hexagonal Co (space group P6$_3$/mmc), freestanding 0.93-nm-diameter nanowire oriented along the [10$\bar{1}$0] direction, 28 atoms per repeat, 300 K, current along the wire
functional: r2SCAN on rescaled PBEsol geometries
remark: not checked against measurements
ballistic conductance (Fermi level shifted by -0.2 eV): 8.12 G₀
ballistic conductance (Fermi level shifted by -0.1 eV): 8.11 G₀
ballistic conductance (Fermi level shifted by +0.1 eV): 6.96 G₀
ballistic conductance (Fermi level shifted by +0.2 eV): 6.79 G₀

SiFI(a) → SiF(a) + I(a) on the Si-terminated (111) face of NiSi$_2$
functional: optB88-vdW//rev-vdW-DF2
remark: the same calculation in rev-vdW-DF2 missed its lab check; no saddle, as the path falls straight to the products; the top lies below the separated reactants or products
energy of the proposed path's top above the adsorbed reactant: -0.01 eV

adsorbed cyclo-CH$_2$CH$_2$CH$_2$CH$_2$CH$_2$CH$_2$CHCH on the (111) surface of iridium
functional: rev-vdW-DF2
shortest bond from adsorbate C to surface Ir: 2.20 Å
longest C-C bond length within the adsorbate: 1.54 Å

one He atom on free-standing pristine monolayer InSe
functional: HSE06-D3(BJ) on r2SCAN+rVV10 geometries
remark: r2SCAN+rVV10 missed its lab check on the few such cases measured; partly strain, at r2SCAN+rVV10's lattice constant
energy relative to the free gas (at the transition state for passing through): 1.31 eV
barrier to pass through the sheet from its physisorption well: 1.34 eV
barrier from its well within the opening to the highest point of its way through: 0.78 eV

amorphous InGaZnO4 of low density (5.53 g/cm³), O atom (neighbours Ga at 1.80 Å (which has 4 O), Zn at 1.87 Å (4 O), Zn at 1.97 Å (4 O)), defect-free, quenched sample 1, 1 eV broadening, energy scale calibrated to ZnO's measured peak
functional: LAK with a full core hole on r2SCAN geometries
remark: not checked against measurements; a learned potential made the glass
peak cross-section of the O K-edge absorption (1st of 2 peaks): 1.17 Mb
peak cross-section of the O K-edge absorption (2nd of 2 peaks): 0.47 Mb

4H-SiC:N (P63mc, [N] = 3.0×10²¹ cm⁻³, 6.25% of C sites), periodic array of neutral dopants, site beside 4 Si (quasi-cubic), at the undoped r2SCAN lattice, site symmetry 3m, no spin-orbit coupling
functional: HSE06 on r2SCAN geometries
remark: not checked against measurements
calculated band gap of the undoped host: 3.137 eV

solid WSF4, chain structure, space group Pca21, 8 formula units per primitive cell
functional: r2SCAN+rVV10//rev-vdW-DF2
remark: the same calculation in rev-vdW-DF2 missed its lab check on differences between like compounds; melting and decomposition are ignored
log10 of the vapor pressure in Pa (-50 °C): -4.3
log10 of the vapor pressure in Pa (0 °C): -0.9
log10 of the vapor pressure in Pa (25 °C): 0.4
log10 of the vapor pressure in Pa (50 °C): 1.4
sublimation temperature at a vapor pressure of 1 Torr: 342 K

the aqueous cleavage of the Si-Ge bond of SiH(GeH3)(OH)-GeH3 (a cluster model of SiGe) by OH⁻, 3 further explicit waters, etchant at 1 mol/L, associative path
functional: ωB97M-V/SMD//B3LYP-D4
remark: this method missed its lab check
electronic energy of the product complex relative to the separated reactants: -152.9 kJ/mol

A-La$_2$O$_3$, substitutional Sn impurity at the La site, in its lowest form at each charge
functional: r²SCAN
remark: not checked against measurements
transition level above valence band (+1/-1): 2.24 eV
pressure coefficient of the transition level's height above the valence band (+1/-1): 10 meV/GPa
pressure coefficient of the transition level's depth below the conduction band (+1/-1): -8 meV/GPa

rutile SnO$_2$ (space group P4$_2$/mnm), substitutional C impurity at the O site, in its lowest form at each charge
functional: r²SCAN
remark: not checked against measurements
transition level above valence band (+2/-1): 1.52 eV
pressure coefficient of the transition level's height above the valence band (+2/-1): 5 meV/GPa
pressure coefficient of the transition level's depth below the conduction band (+2/-1): 49 meV/GPa

a shorted capacitor of tetragonal (P4mm) PbTiO3 (001) between Ni-ended NiAl(001) electrodes, 17 cation planes thick, ending in PbO, CsCl-type NiAl strained to fit the film, abrupt single-domain model
functional: PBEsol on r2SCAN+rVV10 geometries
remark: not checked against measurements; a band edge may be pinned at the Fermi level
out-of-plane electric field in the film (negative if it opposes the polarization): -1.9 MV/cm

gaseous RhCl(CO)2
functional: PBE0-D3(BJ)
dipole moment: 2.63 D
HOMO energy: -7.83 eV
calculated HOMO-LUMO gap: 4.46 eV
zero-point energy: 47.6 kJ/mol
standard entropy at 298 K: 357 J/(mol K)
harmonic wavenumber of the strongest infrared band: 2124 cm-1